Within DFT-PBEsol, Co$_{6}$CuAg in Pmm2 is found to have a magnetic moment of 1.3 Bohr magnetons per atom.

Y$_{6}$MnSn$_{2}$(10-10) in P-62m (7.0 Å slab) was studied in HISS, where its magnetic moment equals 0.0 Bohr magnetons per atom.